Q: What does r2SCAN give for ScBi$_{2}$FeO$_{6}$ (No. 146) (+2% (0001) biaxial strain) (remark: not the ground state)?
A: The net spin moment is 0.50 μB/atom.

Task: estimate the SevenNet-l3i5 (machine-learned potential) result for HfZrN$_{2}$ (No. 12).
Answer: V/N 12.0 Å^3/atom